Simulation summary

Q: What does DFT-r2SCAN give for monoclinic Ag2V3TeS6 [Pm]?
A: The magnetic moment is 0.0 μ_B/atom.

Q: What does DFT-HSE06 give for the (20-1) surface of C14H10HgN6S2 [C2/c] (ending in H (out of CH2) over H (out of CH), half a plane of C, half a plane of C, HN, half a plane of C, half a plane of C, CHNS, C (out of CH), CH (out of CH2), 2 N, CH2, CH, H (out of CHNS) and 2 C, from the bulk band edges)?
A: The ionisation energy is 7.0 eV.

Task: estimate the DFT-r2SCAN result for a self-trapped hole polaron in monoclinic hafnium(IV) nitride [C2/m] (remark: no self-trapped carrier was found).
Answer: self-trapping energy EST 0.00 eV

Task: estimate the r2SCAN+rVV10 with HSE06 band edges result for an interstitial H atom in monoclinic Tc3Se4I [P2_1/c] (defect formation energy minimized over growth conditions).
Answer: E_f(q = +1, EF = E_VBM) 1.00 eV, E_f(q = 0, EF = E_VBM) 2.12 eV and E_f(q = -1, EF = E_VBM) 3.41 eV

Task: estimate the HSE06 on a learned potential's paths result for O vacancy hopping in Ruddlesden-Popper dicalcium manganate [I4_1/acd] (ion charge: -2, path: the easiest).
Answer: migration barrier Em 0.87 eV

Q: What does r2SCAN+rVV10 with HSE06 band edges give for an As vacancy in tetragonal ordered AlSb0.5As0.5 [I-42d] (defect formation energy minimized over growth conditions)?
A: The E_f(q = +1, EF = E_VBM) is 2.12 eV, the E_f(q = 0, EF = E_VBM) is 2.86 eV, the E_f(q = -1, EF = E_VBM) is 3.64 eV, the E_f(q = -2, EF = E_VBM) is 5.64 eV and the E_f(q = -3, EF = E_VBM) is 7.71 eV.

Task: estimate the DFT-r2SCAN result for scheelite-type barium molybdate(001) [I4_1/a] (terminated by 2 O, with BaMo beneath).
Answer: surface formation energy 0.4 J/m²

Task: estimate the DFT-r2SCAN result for orthorhombic SmCrB4(010) [Pbam] (terminated by 2 B, with Sm beneath).
Answer: surface formation energy 2.8 J/m²

Task: estimate the DFT-r2SCAN result for tetragonal EuRu2Si2(103) [I4/mmm] (Ru-terminated, with Si beneath).
Answer: surface formation energy 1.6 J/m²

Task: estimate the r2SCAN with HSE06 band edges result for a Mg vacancy in wurtzite-derived Mg2SbN3 [Cmc2_1] (remark: further charges may be stable).
Answer: zero-phonon line energy E_ZPL for capture of an electron by the defect with charge +2 1.57 eV, reorganization energy for electron capture by the q = +2 defect 1.15 eV, average vibrational quantum for electron capture by a centre of charge +2 36 meV, lower limit on the Huang–Rhys factor for electron capture by a center of charge +2 32.0 and classical energy barrier to non-radiative electron capture by the defect in charge state +2 0.04 eV

Task: estimate the r2SCAN+rVV10 with HSE06 band edges result for Th on Cu's site in TlCuThSe3 [Cmcm] (in the growth that favours it most).
Answer: E_f(q = +3, EF = E_VBM) 0.76 eV, E_f(q = +2, EF = E_VBM) 1.72 eV, E_f(q = +1, EF = E_VBM) 3.25 eV, E_f(q = 0, EF = E_VBM) 5.00 eV and E_f(q = -3, EF = E_VBM) 11.78 eV

Task: estimate the r2SCAN+rVV10 with HSE06 band edges result for Ta on Zr's site in 1T-ZrSe2 [P-3m1].
Answer: no-phonon line energy for hole trapping by the defect in charge state 0 0.71 eV, Franck–Condon shift for hole capture at charge 0 0.14 eV, PL peak position for radiative hole capture by the 0 charge state 0.57 eV and luminescence band width at 300 K for capture of a hole by the defect with charge 0 0.20 eV

Task: estimate the DFT-HSE06 result for O-vacancy-assisted migration of O-site S in tetragonal STO [I4/mcm] (tetragonal, 2+ charge state).
Answer: energy barrier for three-dimensional migration 0.87 eV and maximum saddle-point energy of jumps in which the solute moves 0.72 eV

Q: What does r2SCAN+rVV10 with HSE06 band edges give for a Se atom occupying a P lattice site in hexagonal ordered Sr0.5Ca0.5P [P-62m] (Wyckoff position 4h (1/3, 2/3, 0.31))?
A: The (1+/0) CTL above the VBM is 0.10 eV, the (1+/0) CTL below the CBM is 1.03 eV, the (0/1-) CTL above the VBM is 0.47 eV and the (0/1-) CTL below the CBM is 0.67 eV.

Q: What does DFT-r2SCAN give for Rb migration by the vacancy mechanism in RbBr (rock-salt, charge -1)?
A: The migration energy for a nearest-neighbour jump of 4.90 Å is 0.62 eV.

Q: What does r2SCAN+rVV10 with HSE06 band edges give for S vacancy in Si2SeS3 [Cm] (site 2a at 0.89 0 0.1)?
A: The no-phonon line energy for hole trapping by the defect in charge state -1 is 3.19 eV, the Franck–Condon shift for hole capture at charge -1 is 0.62 eV, the avg. phonon energy (h⁺ capture at q = -1) is 29 meV, the Huang–Rhys factor (lower bound) for hole capture in the -1 charge state is 21.3, the crossing-point barrier for nonradiative multiphonon hole capture by the center in charge state -1 is 2.69 eV and the PL peak position for radiative hole capture by the -1 charge state is 2.58 eV.

Q: What does DFT-HSE06 give for a Pt vacancy in monoclinic PtP2S6 [C2]?
A: The (1+/0) CTL above the VBM is 0.37 eV, the (1+/0) CTL below the CBM is 1.54 eV, the (0/2-) CTL above the VBM is 1.71 eV, the (0/2-) CTL below the CBM is 0.20 eV, the (2-/3-) CTL above the VBM is 1.78 eV and the (2-/3-) CTL below the CBM is 0.13 eV.

Task: estimate the DFT-r2SCAN result for the (2-21) surface of Ca4ZrN4 [P-1] (ending in Ca4ZrN4 over Ca4ZrN4).
Answer: outward displacement of the outermost Zr atoms relative to the slab centre -0.06 Å

Task: estimate the DFT-r2SCAN result for As at infinite dilution in L10 NiPt [P4/mmm] (remark: it replaces Ni; with a chemical potential of -0.16 eV for the replaced atom).
Answer: solution energy E_sol (elemental solute reference) 0.02 eV

Task: estimate the DFT-HSE06 result for monoclinic CuNbO3(001) [C2/m] (terminated by half a plane of Cu, with O beneath, from the bulk band edges).
Answer: ionisation energy 6.4 eV

Task: estimate the DFT-r2SCAN result for tetragonal Sc2Mg2CuAu2Zn(001) [P-4m2] (terminated by half a plane of AuZn, with ScMg beneath).
Answer: surface formation energy 1.5 J/m²

Task: estimate the r2SCAN+rVV10 with HSE06 band edges result for a Te vacancy in trigonal Sn2As2Te5 [P-3m1] (Wyckoff 2d, x = 1/3, y = 2/3, z = 0.42, chemical potentials most favourable to this defect) (remark: further charges may be stable).
Answer: E_f(q = +2, EF = E_VBM) 1.02 eV, E_f(q = +1, EF = E_VBM) 1.21 eV and E_f(q = 0, EF = E_VBM) 1.18 eV

Task: estimate the r2SCAN with HSE06 band edges result for a Co atom occupying a Zn lattice site in monoclinic Li3Zn2SbO6 [C2/m].
Answer: spectral width of the emission at T = 300 K (e⁻ capture, initial q = +2) 0.61 eV

Q: What does r2SCAN+rVV10 give for trigonal Fe2Te [P-3m1]?
A: The calculated electronic band gap is 0.0 eV.